Compound & Case & Functional & Remark & Energy of the equally strained parent crystal relative to the unstrained bulk monoclinic (P21/c) phase [meV per cation] \\
\hline
a free-standing (011) film of 8 cation layers cut from polar orthorhombic (Pca21) Hf0.5Zr0.5O2 & polar axis c, Hf and Zr in alternate planes, at -1.5% biaxial strain, bare & LDA on r²SCAN+rVV10 geometries & not checked against measurements & 40.3 \\